Simulation summary

Q: What does LAK on r2SCAN geometries give for an O atom (bonded to 1 Ga and 2 Zn; to 1 In, 1 Ga and 2 Zn without the defect; 3.12 Å from the defect) at an O vacancy holding one H (charge +1; as H on metal; the missing O was bonded to 4 Zn; nearest metals Zn at 2.1 Å, Zn at 2.3 Å, Zn at 2.4 Å, Zn at 2.6 Å and Zn at 3.3 Å) in amorphous InGaZnO_x (In/Ga/Zn molar ratio 1/1/4) (remark: such values missed their lab check; a learned potential made the glass; includes a lasting rearrangement of the glass)?
A: The ¹⁷O quadrupole coupling constant (C_Q) is 3.85 MHz.

Q: What does HSE give for interstitial O in amorphous In-Ga-Zn oxide (In:Ga:Zn = 1:3:2) (at a site where it rests at charge 0 as a peroxide ion, with O bonded to Ga at 1.87 Å, Zn at 2.06 Å, Zn at 2.44 Å, and O bonded to Zn at 1.94 Å, Zn at 1.99 Å) (remark: a learned potential made the glass; not checked against measurements, and a related check on crystals missed; the RPA puts such levels lower in energy; one site in one model)?
A: The (0/-2) transition level below the conduction band is 1.08 eV.

Task: estimate the GGA-PBEsol result for the (30-34) twin boundary in WC-type MoP (remark: not checked against measurements).
Answer: work of separation into two free surfaces 3.58 J/m2

Task: estimate the RPBE//r2SCAN+rVV10 result for the etch step SF4(g) → F (on 1 Al) + SF3 (near the surface, with no covalent bond to it), where the SF3 is held as a cation (SF4 breaking its S-F bond) on pristine (0001) facet of α-Al2O3 (periodic slab with a lateral area of 1.37 nm²) (remark: not checked against measurements).
Answer: reaction barrier relative to the initial structure of the pathway 0.06 eV, TS energy relative to isolated reactants -0.77 eV and ΔE‡_rev 0.16 eV